DFT results

DFT (r2SCAN) gives N2 Ni1 Ta1 (No. 166) a largest atomic moment of 0.93 μB and a size of the spin polarisation at Fermi level of 98 %.
r²SCAN+U gives Cr2 Nb3 O12 W1 (No. 109) a density of 6.27 g/cm³ and an energy above competing phases of 28 meV/atom.